Simulation summary

Task: estimate the hybrid DFT (HSE06) result for the complex formed by substitutional fluorine on the oxygen site and substitutional chlorine on the oxygen site in monoclinic ZrO₂ (charge -1, spin 1/2, on the O site with 3 Zr at a mean 2.09 Å and the O site with 3 Zr at a mean 2.09 Å, about C1 symmetry, nucleus: F with 3 Zr at 2.16 to 2.35 Å, part of the defect, 4.63 Å from the atom with the most spin) (remark: this charge is never the stable one; in a test radical the isotropic part was over 25% off the all-electron value).
Answer: a_iso(¹⁹F) 3.62 MHz and anisotropic ¹⁹F hyperfine constant b (A∥ = a + 2b) 1.47 MHz

Task: estimate the DFT (PBEsol) result for a lone Mo adatom on the Pb-alloyed Al(111) surface, with Pb in 25% of top-layer sites (remark: not checked against measurements; the adatom is metastable, as it's lower once it enters or rearranges the surface; functionals disagree on its spin; the added element's arrangement is assumed).
Answer: minimum activation energy for surface diffusion by hopping 0.744 eV

Q: What does hybrid DFT (HSE06) give for Sb on Ga's site in luzonite Ga3AlAs4 [P-43m] (an ordered alloy)?
A: The r_min(Sb–As), charge state q = +2 is 2.59 Å and the Δr(Sb) from the lattice site, q = +2 is 0.00 Å.

Q: What does r2SCAN + one-dimensional multiphonon theory with HSE06 coupling give for the complex formed by a substitutional sulfur dopant and a substitutional aluminum dopant in Si (total magnetic moment 0 μB for q = +1 and 1 μB for q = 0) (remark: such values missed their lab check badly, and real capture can be far faster)?
A: The σp (direct multiphonon, 300 K, q = 0) is 3.2e-19 cm².